full-Heusler MgPd2Sb, dilute Cu solute by r²SCAN (remark: it replaces Mg; with a chemical potential of -1.15 eV for the replaced atom) => solution energy E_sol (elemental solute reference) 0.21 eV
ErCoSi2 (space group Cmcm, No. 63), neutral V_Si defect, Wyckoff 4c, x = 0, y = 0.75, z = 0.25, silicon-rich by r²SCAN => formation energy before relaxation 3.01 eV
SrTiPt2Al (001) surface (space group I-4m2, No. 119), a half-occupied layer of Sr termination above Pt by r²SCAN => surface relaxation Δz of the outer Sr atoms (relative to the slab center, outward positive) -0.02 Å
MoAl12 (110) surface (space group Im-3, No. 204), 2 Al termination above 2 Al and Al by r²SCAN => work function Φ 4.06 eV